Computed values

Crystal & System & Method & Remark & Result \\
\hline
corundum (Al2O3) & Pd dopant on an Al site, charge state -2, total spin 1/2, approximate point group C1 & PBEsol on HSE06 geometries & - & net spin on all the Al atoms 0.00 electrons; net spin on all the O atoms 0.28 electrons; net spin on all the Pd atoms 0.72 electrons \\
the reaction CH3CH2CH2* → CH3CHCH2* + H* on Al/Ru-terminated RuAl(110) & - & RPBE//rev-vdW-DF2 & not checked against measurements & reaction energy (each species adsorbed separately) -0.41 eV \\
diamond(001) (2×1), H-covered apart from the site & reaction H2O(g) → OH* + H* (dissociative adsorption) at the two atoms of one dimer (bare C and bare C), 1.01 nm² surface cell & HSE06-D3(BJ)//r²SCAN+rVV10 & r2SCAN+rVV10 missed its lab check on barriers & activation barrier (from the adsorbed state) 1.01 eV; transition-state energy (relative to the separated reactants) 0.69 eV; reverse barrier 3.76 eV \\
amorphous In-Ga-Zn oxide (In:Ga:Zn = 4:1:1) & In atom (bonded to 5 O; 3.90 Å from the defect) at an O vacancy with one H 2.9 Å away (charge -1; as H on metal; the missing O was bonded to 3 In and 1 Zn; the metals nearest to the vacant site are In at 1.9 Å, In at 2.1 Å, Zn at 2.2 Å, In at 2.2 Å and In at 3.6 Å) & DFT (r2SCAN) & not checked against measurements; a learned potential made the glass; it may ionize in a larger cell; metals trap two of the electrons, and in HSE06 such forms are almost never as stable as charge +1; without the cell's charged background, about 0.2 eV higher per unit of positive charge; with the core hole its sign may differ & initial-state In 1s binding-energy shift (relative to its element's mean in the defect-free film) 0.31 eV; initial-state In 1s binding-energy shift (relative to the same atom without the defect) -0.02 eV \\
NH2/NH-terminated β-Si3N4(0001) (6.0 NH2/nm², 6.0 NH/nm²) & etch step (*N)2SiF2 + HF(g) + MeOH(g) → (*N)SiF3 + *NH + CH3OH(g) (HF breaking the Si-N back bond, with MeOH as the proton's relay; once the site has reacted with 1 HF; the site also has a dative bond to *NH2), 1.50 nm² surface cell & transition-state theory on r²SCAN+rVV10 & this method missed its lab check on barriers; a higher saddle may lie on the way; a lower path may exist & log10 of the rate constant of crossing the barrier in s⁻¹ (from the adsorbed state, 25 °C) -9.3; log10 of the rate constant of crossing the barrier in s⁻¹ (from the adsorbed state, 250 °C) 0.3; log10 of the rate constant of crossing the barrier in s⁻¹ (from the adsorbed state, 600 °C) 5.5 \\
H-covered Si(111) with one adatom bound to each topmost Si & etch step (*Si)SiI3 + HI(g) → *SiH + SiI4(g) (HI breaking the last Si-Si back bond; once the site has reacted with 2 HI), 1.15 nm² surface cell & RPBE//r²SCAN+rVV10 & r2SCAN+rVV10 missed its lab check on barriers; a lower path may exist; may include the relief of strain in an etched pit; other bonds change too & reverse barrier (from the adsorbed products) 3.06 eV \\
hydroxylated (-111) surface of monoclinic ZrO2 with 4.5 bridging OH groups per nm² & C atom (bonded to 3 H and C; C-C 1.54 Å; one of 2 alike) of intact adsorbed AlEt3, coverage = 0.75/nm2 & r²SCAN ΔSCF on r²SCAN+rVV10 geometries & its lab check passed, but had no case like this; a bond of the surface opens & core-level C 1s binding energy (from the vacuum level of the adsorbate-free surface, calibrated to one measured line) 289.09 eV \\
hydroxylated wurtzite ZnO(10-10) (OH_t 3.0 nm⁻², OH_br 3.0 nm⁻², H2O 3.0 nm⁻²) & O atom (in CHO2; bonded to C, and to Zn of the surface) of reacted HCOOH (split into CHO2 (on Zn) and H (on O)), coverage = 0.75/nm2 & HSE06 ΔSCF on r²SCAN+rVV10 geometries & other products may be lower & core-level O 1s binding energy (from the vacuum level of the adsorbate-free surface, calibrated to one measured line) 536.53 eV; core-level O 1s binding-energy shift (relative to the substrate's own line) 1.58 eV \\
aqueous-phase reaction of Ga(OH)2(NHGaF(OH)(H2O))(H2O) with H2O2 to give GaF(OH)(OOH)(H2O) and Ga(OH)2(NH2)(H2O) & in pure water, 1 M undissociated molecules, continuum solvation only & ωB97M-V/C-PCM//B3LYP-D4 & checked against only a few measurements & Gibbs energy of reaction at 25 °C 14.8 kJ/mol \\
SiH4* + F* → SiH3* + HF* on Ti5Si3(0001) (Si/Ti termination) & - & harmonic transition-state theory on rev-vdW-DF2 & this method missed its lab check on barriers; the program warned about an electronic state; a lower path, on which other bonds change too, may exist; a much lower path may exist & log10 of the forward rate constant in s⁻¹ (200 °C, per site at unit coverages) -18.1; log10 of the forward rate constant in s⁻¹ (300 °C, per site at unit coverages) -12.5; log10 of the forward rate constant in s⁻¹ (400 °C, per site at unit coverages) -8.6; log10 of the backward rate constant in s⁻¹ (300 °C, per site at unit coverages) 7.3 \\
hexagonal BN & C–Be complex (C_N–Be_B), defect charge 0, spin quantum number S = 1, quasi-C2v symmetry, lattice fixed at experiment & DD-PBE0 on HSE06 geometries & such values missed their lab check; the ground state is unsure; not corrected for spin contamination; values under 150 MHz may be the supercell's & zero-field splitting D (spin-spin part only) 19410 MHz; size of the zero-field splitting E (spin-spin part only) 15 MHz \\
AlCl3* → AlCl2* + Cl* on Al3Sc(111) (Al/Sc-terminated) with 2.5 nm⁻² of preadsorbed acetylacetonate & 2.03 nm² cell, acac: acetylacetonate & optB88-vdW//rev-vdW-DF2 & the same calculation in rev-vdW-DF2 missed its lab check on clean surfaces' barriers; the barrier may be too high, as the path starts above the reactants' lowest state & energy of the transition state relative to the gas-phase reactant -1.42 eV \\
Al(N,N'-diisopropylacetamidinate)Cl2* → AlCl2* + N,N'-diisopropylacetamidinate* on Al-terminated NiAl(100) & iPr-amd: N,N'-diisopropylacetamidinate & r²SCAN+rVV10//rev-vdW-DF2 & this method puts whole depositions too far uphill & reaction energy (each species adsorbed separately) -0.04 eV \\
germanium (100) surface (2×1) whose dimers each carry one hydrogen atom and one OH group, with all the groups on the same side of the row & Cl atom (in Cl2HSi; bonded to Si; one of 2 alike) of reacted SiH2Cl2 (split into Cl2H2OSi (with OH from the slab, with no bond to the surface) and H (on Ge)), coverage = 0.78/nm2 & PBEsol ΔSCF on r²SCAN+rVV10 geometries & its lab check passed, but had no case like this; other products may be lower & core-level Cl 2p3/2 binding energy (from the vacuum level of the adsorbate-free surface, calibrated to one measured line) 204.86 eV \\
GaAs & Se–O complex (Se_As–O_As), charge +1, spin 1/2, about Cs symmetry, nucleus: As with 4 Ga at 2.45 to 2.47 Å, 10.24 Å from the atom with the most spin & DD-PBE0 on HSE06 geometries & this charge is never the stable one; rough, as it's sensitive to the k-mesh & quadrupole coupling eQVzz/h of ⁷⁵As -9.75 MHz \\
Ta monomer on monolayer MoSe2 & - & rev-vdW-DF2 & the same calculation in r2SCAN+rVV10 missed its lab check on metal adatoms; a closer site of lower spin may have been missed; the adatom is metastable, as it's lower once it enters or rearranges the surface & adsorption energy from the free atom (negative if bound) -2.333 eV \\
the gas-phase protolysis VOCl3 + HN(CH3)2 → VO(N(CH3)2)Cl2 + HCl & - & PBE0-D3(BJ)//ωB97X-D3(BJ) & the same calculation in ωB97M-V missed its lab check on activation energies & activation enthalpy at 298 K (from separated reactants, singlet path) 24.7 kJ/mol \\
4H-SiC & Ti–Si complex (Ti_Si–Si_C), 4H polytype, charge +3, Cs symmetry, local vibrational mode: the 3rd highest of 6, mostly of atoms other than the defect's Si, in a phonon gap & DFT (r2SCAN) & the ground state's spin is unsure & share of the mode's kinetic energy (on a C 1.88 Å from the defect's Si) 0.29; share of the mode's kinetic energy (on a nearby C, the higher in share of 2 such) 0.17; share of the mode's kinetic energy (on a C 1.87 Å from the defect's Si) 0.09; share of the mode's kinetic energy (on a Si 2.44 Å from the defect's Si) 0.08; share of the mode's kinetic energy (on a C 1.93 Å from the defect's Si) 0.05; share of the mode's kinetic energy (on a nearby C, the lower in share of 2 such) 0.02 \\
oxidation of the Ge–Ge bond in the Ge model cluster Ge(GeH3)3-GeH3 by aqueous H2SO5 & one-step oxidation mechanism, with 3 additional explicit waters, etchant as a preformed complex at 1 M & PBE0-D3(BJ)/SMD//B3LYP-D4 & this method missed its lab check & Gibbs energy of the reactant complex relative to the separated reactants (25 °C) 27.7 kJ/mol; Gibbs energy of the transition state relative to the separated reactants (2 Ge-O bonds form, Ge-Ge breaks, O-O breaks and 2 H transfers, 25 °C) 124.6 kJ/mol; Gibbs energy of the product complex relative to the separated reactants (25 °C) -331.1 kJ/mol \\
Pd solute at the (11-21)[1-100] symmetrical tilt grain boundary in hcp Ru & solute concentration at the boundary of 1 atom/0.84 nm² & DFT (PBEsol) & only its sign in r2SCAN was checked against measurements & Rice-Wang change in the work of separation per solute atom (negative if embrittling) (solute left where the cleavage finds it) -1.13 eV \\
ferroelectric o-phase (Pca21) ZrO2 (001) layer between two grounded Hf (0001) contacts & film thickness: 8 cation planes, electrodes: hcp Hf strained to the film, interfaces: abrupt, single domain, P reference: cubic fluorite & TASK on r²SCAN+rVV10 geometries & not checked against measurements & out-of-plane electric field in the film (negative if it opposes the polarization) -0.7 MV/cm \\
a-InZnO (In:Zn = 1:5) & O atom (neighbours Zn at 1.97 Å (which has 4 O), In at 2.06 Å (4 O), In at 2.10 Å (5 O); 2.43 Å from the defect) at an O vacancy holding one H (charge +1; as H on metal; the missing O was bonded to 2 In and 2 Zn; nearest metals Zn at 1.9 Å, In at 2.2 Å, In at 2.4 Å, Zn at 2.7 Å and Zn at 3.6 Å) & DFT (r2SCAN) & such values missed their lab check; a learned potential made the glass & quadrupole coupling C_Q of ¹⁷O 5.40 MHz; field-gradient asymmetry η 0.46 \\
a-GaZnO (Ga:Zn = 1:1) & O atom (bonded to 1 Ga and 2 Zn; 2.83 Å from the defect) at an O vacancy (charge 0; the missing O was bonded to 1 Ga and 3 Zn; nearest metals Zn at 1.6 Å, Zn at 1.6 Å, Zn at 1.9 Å, Ga at 2.2 Å and Ga at 3.2 Å) & DFT (r2SCAN) & such values missed their lab check; a learned potential made the glass & quadrupole coupling C_Q of ¹⁷O 3.84 MHz; field-gradient asymmetry η 0.40 \\
solution-phase Si-Si bond oxidation of Si(SiH3)(OH)2-SiH3 (Si cluster model, oxidizer: H2O2, solvent: water) & 6 more waters included explicitly, 1 mol dm⁻³ etchant, oxidation proceeds stepwise & LC-ωPBE-D3(BJ)/SMD//B3LYP-D4 & this method missed its lab check & Gibbs energy of the reactant complex relative to the separated reactants (25 °C) 17.2 kJ/mol; Gibbs energy of the intermediate relative to the separated reactants (adduct, 25 °C) 70.3 kJ/mol; Gibbs energy of the second transition state relative to the separated reactants (Si-O forms, Si-Si breaks, O-O breaks and H transfer, 25 °C) 110.4 kJ/mol; Gibbs energy of the product complex relative to the separated reactants (25 °C) -521.9 kJ/mol \\